Simulation summary

r2SCANh gives NiAlTeO6 in Pc a computed E_g^dir of 1.75 eV, a computed energy gap including spin-orbit interaction of 1.28 eV, a density of 5.87 g/cm^3 and a formation energy ΔE_cp relative to the most competing phases of 52 meV/atom.
r2SCAN meta-GGA gives Zr4CuGe in P4/mcc (spin-orbit: if heavy) an α²F-weighted log-average phonon energy from r2SCAN, including any correction for SOC of 12.9 meV, an intrinsic London penetration depth from r²SCAN, with any correction for spin-orbit coupling of 90 nm, a clean-limit coherence length (r2SCAN, with any SOC correction) of 21 nm, a r2SCAN pairing gap variation over the Fermi surface, with spin-orbit correction if any of 55 % and a product λ⟨ω²⟩ of EPC constant and mean square phonon frequency in r2SCAN, with any SOC correction of 229 meV².
r2SCAN+rVV10 predicts that BeHg3S4(110) surface in I-42m, tetragonal has a surface energy γ of 0.5 J m⁻².
r2SCAN+rVV10 predicts that CuNaTe(113) surface in P4/nmm, tetragonal has a surface energy γ of 0.4 J m⁻².
r2SCAN meta-GGA gives the (01-12) surface of Y2AgZn16 in R3m a surface energy γ of 1.3 J m⁻².
r2SCAN+rVV10 gives Al4MnCdS8 in P-4, tetragonal a density of 2.88 g/cm^3, a formation energy ΔE_cp relative to the most competing phases of 12 meV/atom and a cohesive energy per atom of 4.36 eV atom⁻¹.
G₀W₀@r2SCAN predicts that YZr4N4 in I4/m has a τ_e at 2 eV (G₀W₀) of 7.6 fs, a G0W0 electron inelastic scattering length at 2 eV of 3.29 nm, a G0W0 electron inelastic scattering length at 5 eV of 0.6 nm, a τ_h at 2 eV (G₀W₀) of 4.3 fs and an inelastic scattering length of holes at 2 eV in the G0W0 approximation of 1.6 nm.
Boltzmann equation in r2SCAN, with W's mass set to 96 gives WZnN2 in P6_3/mmc, hexagonal (temperature: 300, grain: 50, mass of: W, mass: 96.0) a relative coherence contribution to the lattice thermal conductivity at 300 K (BTE, r2SCAN, one element's mass changed) of 1.31 %, a Γ_4ph/Γ_total of heat-carrying phonons at 300 K (r2SCAN, BTE, mass of one element changed) of 14.9 %, a mean free path Λ_50 at which the normalized cumulative κ_lat reaches 0.5 (r²SCAN BTE, one element's mass modified, T = 300 K) of 14.7 nm, a κ_L along a at 300 K (BTE, r2SCAN, one element's mass modified) of 20.26 W/m·K, a κ_L along b at 300 K (r2SCAN, phonon BTE, modified mass for one element) of 20.26 W/m·K and a c-axis lattice thermal conductivity at 300 K from the Boltzmann transport equation in r2SCAN with the atomic mass of one element altered of 5.66 W/m·K.
r2SCAN+rVV10 predicts that chalcopyrite SnBeAs2 in I-42d, tetragonal has an aa component of the lattice thermal conductivity tensor at 300 K (BTE with r2SCAN force constants) of 26.31 W/m·K, a κ_ph(300 K) parallel to b from the Peierls–Boltzmann equation at the r²SCAN level of 26.31 W/m·K, a κ_ph ∥ c (300 K, BTE, r2SCAN) of 22.74 W/m·K, a Λ_50 at 300 K (phonon BTE, r2SCAN) of 244.0 nm, an average lattice thermal conductivity κ_L at 300 K without isotope scattering (Boltzmann transport equation, r2SCAN) of 26.83 W/m·K and a four-phonon scattering rate of heat-carrying phonons normalized to their total rate at 300 K (Boltzmann equation, r2SCAN functional) of 7.7 %.
HSEsol predicts that SnHgAg2Te4 in I-4, tetragonal has a mean atomic volume of 33 A^3/atom.
r2SCANh gives Bi2O2(SO3) in P1 a computed E_g^dir of 3.84 eV, a computed energy gap including spin-orbit interaction of 2.56 eV, a density of 7.60 g/cm^3 and a formation energy ΔE_cp relative to the most competing phases of 106 meV/atom.
r2SCAN's bands fitted to HSE06's (without spin-orbit coupling) gives Cu2InGaTeS3 in P1 (temperature: 600, bands: hse06, carriers: holes, doping: 19) a HSE06 band gap of the band structure used of 1.39 eV.
r2SCAN meta-GGA predicts that TiPt2 in I4/mmm has a computed electronic band gap of 0.0 eV.
r2SCAN+rVV10 predicts that Ag2GeTe2Se in Imm2 has a density of 5.99 g/cm^3, a formation energy ΔE_cp relative to the most competing phases of 58 meV/atom, a cohesive energy per atom of 3.09 eV atom⁻¹ and a density of states at the Fermi energy of 0.20 per eV per atom.
HSE06 hybrid DFT predicts that RuMgF6 in R-3, rhombohedral has a computed electronic band gap of 2.5 eV.
PBEsol, with HSE06's band energies gives chalcopyrite NaPN2 an electron weighted mobility μ_w (mobility × DOS mass^(3/2)) of 38 cm2/V·s and a c-axis electron mobility (tetragonal, trigonal or hexagonal) of 46 cm2/V·s.
PBEsol-1/2 predicts that Y4N2S3 in C2/m has an E_g (PBEsol-1/2) of 2.94 eV.
r2SCAN+U gives V2SrO5 in Pmmn, orthorhombic a bulk modulus B_0 of 71 GPa.
PBEsol, with HSE06's band energies predicts that BeK4As2 in R-3m, rhombohedral has an acoustic phonon contribution to electron resistivity (to the nearest 5%) of 0.00 %, an electron momentum relaxation time of 16 fs, a μ_n from full matrix elements, maximum over axes of 99 cm2/V·s, a magnitude of the Seebeck coefficient at an electron concentration of 10¹⁸ cm⁻³ in that model of 330 μV/K, a conduction-band density-of-states mass from the HSE06 band structure of 0.28 m_e and an in-plane (basal) mobility of electrons in a uniaxial crystal of 99 cm2/V·s.
G₀W₀@r2SCAN gives Pt2Ge3 in Pnma, orthorhombic a τ_e at 2 eV (G₀W₀) of 12.8 fs, a G0W0 electron inelastic scattering length at 2 eV of 6.1 nm, a G0W0 electron inelastic scattering length at 5 eV of 1.5 nm, a τ_h at 2 eV (G₀W₀) of 9.7 fs and an inelastic scattering length of holes at 2 eV in the G0W0 approximation of 3.0 nm.
r2SCAN+rVV10 gives LiZr3In4 in P4/mmm a bulk modulus B_0 of 85 GPa.
r2SCAN meta-GGA predicts that Ga4ZnAs4S in R3m, rhombohedral has a bulk modulus B_0 of 73 GPa.
r2SCAN+U gives FeCuNa2O4 in P2/m, monoclinic (remark: the magnetic order is undecided) a magnetic moment of 0.0 μB per atom.
r2SCAN meta-GGA predicts that Ru4Ca3Ge4 in I-43m, cubic has a density of 6.27 g/cm^3, a formation energy ΔE_cp relative to the most competing phases of 24 meV/atom, a cohesive energy per atom of 4.82 eV atom⁻¹ and a density of states at the Fermi energy of 0.34 per eV per atom.